Calculated properties

1. MgZn2O3 (space group Cc), -1.5% uniaxial strain along [001]: optB88-vdW mean electron effective mass 0.25 electron masses
2. ordered BaZr₀.₅Ti₀.₅O₃ (space group P4/mmm, no. 123), uniaxial [001] strain of +4.5%: DFT-LDA (remark: doubtful) mean electron effective mass 0.66 electron masses